Ca2SnTiO6 (space group #25) was studied in LDA (remark: doubtful), where its effective mass of electrons equals 1.25 m_0.

tetragonal BiOBr (space group #129) (+2.4% isotropic strain within the (001) plane) was studied in r²SCAN, where its effective mass of electrons equals 0.39 m_0.

A 2D form of InGa5Te6 was studied in r2SCAN+D3(BJ), where its effective mass of electrons equals 0.36 m_0.

Mg4HfSnO8 (space group #10) was studied in SCAN, where its effective mass of electrons equals 0.42 m_0.

ScGaO3 (space group #155) was studied in PBEsol, where its effective mass of electrons equals 0.44 m_0.

h-BN (space group #194) (-1.5% isotropic strain within the (0001) plane) was studied in rev-vdW-DF2, where its effective mass of electrons equals 0.52 m_0.

Sc4InBAs6 (space group P3m1) was studied in r2SCAN+rVV10 (remark: doubtful: the gap is so narrow that the bands may be inverted), where its effective mass of electrons equals 0.43 m_0.

Within rev-vdW-DF2, Al2Ge4O11 (space group P-1) (+0.5% uniaxial strain along [010]) is found to have an effective mass of electrons of 0.43 m_0.

WMoS2Se2 (space group #156) (+0.75% isotropic strain within the (0001) plane) was studied in vdW-DF-C09, where its effective mass of electrons equals 0.58 m_0.

Within r²SCAN, Ag2AlInTe4 (space group #82) is found to have an effective mass of electrons of 0.11 m_0.

Ti3GeO8 (space group #156) (+2% isotropic strain within the (11-20) plane) was studied in PBE+U, where its effective mass of electrons equals 1.43 m_0.

Within LDA, TiSiC2 (space group #156) is found to have an effective mass of electrons of 0.68 m_0.

Within PBE, LiCuBr2 (space group #31) is found to have an effective mass of electrons of 0.29 m_0.

Within BLYP, BaHfSi3O9 (space group #188) (ε_biax = +1.6% in the (0001) plane, all other strains zero) is found to have an effective mass of electrons of 0.65 m_0.

SnSiO4 (space group #5) (ε_biax = +2.4% in the (010) plane, all other strains zero) was studied in PBE+D3(BJ), where its effective mass of electrons equals 0.65 m_0.

Within rVV10, CdSnO2 (space group Cmc21) (remark: doubtful: the gap is so narrow that the bands may be inverted) is found to have an effective mass of electrons of 0.25 m_0.